Crystal & Space group & Method & Computed E$_g$ [eV] \\
\hline
tetragonal Nb1 Rh2 Zn1 & #123 & HSE06 & 0.00 \\